{"formula": "cubic AcH2 (actinium dihydride)", "sg": "Fm-3m", "case": "uniaxial strain ∥ [111]: -2.25%, transverse dimensions constant", "xc": "DFT-r2SCAN", "softest optical mode frequency at q = 0 (negative if unstable) [cm-1]": 799.0}
{"formula": "trigonal Zr3Nb3C4", "sg": "P3m1", "xc": "PET-OMat-S (machine-learned potential)", "softest optical mode frequency at q = 0 (negative if unstable) [cm-1]": -47.54}
{"formula": "CuPt-ordered Ga0.5Al0.5As", "sg": "R3m", "xc": "DFT-PBE", "softest optical mode frequency at q = 0 (negative if unstable) [cm-1]": 66.23}
{"formula": "tetragonal ThAu2Ge2", "sg": "P4/nmm", "xc": "SevenNet-0 (machine-learned potential)", "remark": "doubtful: it relaxed to a cell whose proportions differ from the given one's by over 8%", "softest optical mode frequency at q = 0 (negative if unstable) [cm-1]": 10.06}
{"formula": "L12 LaPd3", "sg": "Pm-3m", "case": "-3% biaxial strain in the (001) plane, other dimensions held", "xc": "DFT-PBEsol", "softest optical mode frequency at q = 0 (negative if unstable) [cm-1]": 113.1}
{"formula": "trigonal GeC (germanium carbide)", "sg": "P3m1", "case": "(0001) in-plane biaxial strain of -4.5%", "xc": "DFT-r2SCAN", "softest optical mode frequency at q = 0 (negative if unstable) [cm-1]": 106.0}
{"formula": "tetragonal ordered CdSe0.5Te0.5", "sg": "P-4m2", "case": "(001) in-plane biaxial strain of +3%", "xc": "WC", "softest optical mode frequency at q = 0 (negative if unstable) [cm-1]": 38.66}
{"formula": "trigonal WPtTe4", "sg": "P-3m1", "xc": "PET-OMat-S (machine-learned potential)", "remark": "doubtful: it relaxed to a cell whose proportions differ from the given one's by over 8%", "softest optical mode frequency at q = 0 (negative if unstable) [cm-1]": 11.08}
{"formula": "vacancy-ordered double perovskite cesium hexaiodotellurate", "xc": "DFT-r2SCAN", "softest optical mode frequency at q = 0 (negative if unstable) [cm-1]": 13.11, "mean high-frequency relative permittivity": 4.788, "n_avg (long-wavelength limit, mean over directions)": 2.188, "optical birefringence (extraordinary minus ordinary)": 0.000}
{"formula": "WC-type niobium mononitride", "case": "(0001) plane strained biaxially by +1%, remaining dimensions unchanged", "xc": "DFT-PBE", "softest optical mode frequency at q = 0 (negative if unstable) [cm-1]": 488.9}
{"formula": "tetragonal Th2Cu", "sg": "I4/mcm", "xc": "SevenNet-0 (machine-learned potential)", "softest optical mode frequency at q = 0 (negative if unstable) [cm-1]": 48.67}
{"formula": "cubic BaCdFeH6", "sg": "F-43m", "xc": "DFT-PBEsol", "softest optical mode frequency at q = 0 (negative if unstable) [cm-1]": 32.61, "mean high-frequency relative permittivity": 7.486}
{"formula": "ScTiInC", "sg": "P-6m2", "xc": "PET-OMat-S (machine-learned potential)", "softest optical mode frequency at q = 0 (negative if unstable) [cm-1]": 56.10}
{"formula": "rhombohedral ordered HgS0.6Se0.4", "sg": "R3m", "xc": "PET-MAD-S 1.6 (machine-learned potential)", "softest optical mode frequency at q = 0 (negative if unstable) [cm-1]": 16.42}
{"formula": "monoclinic TiC3O8", "sg": "C2/m", "xc": "MACE-MPA-0 (machine-learned potential)", "softest optical mode frequency at q = 0 (negative if unstable) [cm-1]": -714.9}
{"formula": "Nb2S5", "sg": "C2", "xc": "DFT-PBE", "softest optical mode frequency at q = 0 (negative if unstable) [cm-1]": 18.99}
{"formula": "Al2SbAs", "sg": "Pmn21", "xc": "DFT-PBE", "softest optical mode frequency at q = 0 (negative if unstable) [cm-1]": 63.47}
{"formula": "cubic LaSrAlTiO6", "sg": "F-43m", "xc": "SevenNet-0 (machine-learned potential)", "softest optical mode frequency at q = 0 (negative if unstable) [cm-1]": -129.3}
{"formula": "O3-LCO", "case": "uniaxial strain ε = +1.5% along [0001]", "xc": "vdW-DF-cx", "softest optical mode frequency at q = 0 (negative if unstable) [cm-1]": 278.3}
{"formula": "half-Heusler titanium cobalt antimonide", "xc": "LDA+U+SOC", "softest optical mode frequency at q = 0 (negative if unstable) [cm-1]": 245.6}
{"formula": "hexagonal TiPBr", "sg": "P-6m2", "case": "(0001) plane strained biaxially by +1.5%, remaining dimensions unchanged", "xc": "rVV10", "softest optical mode frequency at q = 0 (negative if unstable) [cm-1]": 12.62}
{"formula": "TaSi5C6", "sg": "P3m1", "xc": "PET-OMat-S (machine-learned potential)", "softest optical mode frequency at q = 0 (negative if unstable) [cm-1]": 72.76}
{"formula": "rutile SnO2", "sg": "P42/mnm", "case": "+1% biaxial strain in the (110) plane", "xc": "DFT-r2SCAN", "softest optical mode frequency at q = 0 (negative if unstable) [cm-1]": 130.2}
{"formula": "tetragonal SrSnO2", "sg": "P4mm", "xc": "PBE+D3(BJ)", "softest optical mode frequency at q = 0 (negative if unstable) [cm-1]": 143.2, "mean high-frequency relative permittivity": 7.872, "n_avg (long-wavelength limit, mean over directions)": 2.806}
{"formula": "PbZnSe2", "case": "2D sheet, under an in-plane biaxial strain of +4.5%", "xc": "PET-OMat-S+D3(BJ) (machine-learned potential)", "softest optical mode frequency at q = 0 (negative if unstable) [cm-1]": 20.14}
{"formula": "tetragonal In2GaAlSb4", "sg": "P-42m", "xc": "AM05", "softest optical mode frequency at q = 0 (negative if unstable) [cm-1]": 41.71}
{"formula": "monoclinic AlSc6InN8", "sg": "C2/m", "xc": "SevenNet-0 (machine-learned potential)", "softest optical mode frequency at q = 0 (negative if unstable) [cm-1]": -136.8}
{"formula": "wurtzite aluminum nitride", "case": "(0001) in-plane biaxial strain of -1.5%", "xc": "MEAM (force field)", "softest optical mode frequency at q = 0 (negative if unstable) [cm-1]": 175.6}
{"formula": "InZnAs", "sg": "F-43m", "xc": "DFT-PBEsol", "softest optical mode frequency at q = 0 (negative if unstable) [cm-1]": 93.40}
{"formula": "tetragonal ordered InAs0.5Sb0.5", "sg": "P-4m2", "case": "under an applied pressure of 3 GPa", "xc": "RPBE", "softest optical mode frequency at q = 0 (negative if unstable) [cm-1]": 39.65}
{"formula": "B20 cobalt monosilicide", "case": "(001) plane strained biaxially by -4.5%, remaining dimensions unchanged", "xc": "GFN1-xTB (tight binding)", "softest optical mode frequency at q = 0 (negative if unstable) [cm-1]": 181.8}
{"formula": "trigonal HfZrS2Se2", "sg": "P-3m1", "case": "(0001) in-plane biaxial strain of -1%", "xc": "PET-OMAD-S+D3(BJ) (machine-learned potential)", "softest optical mode frequency at q = 0 (negative if unstable) [cm-1]": 35.79}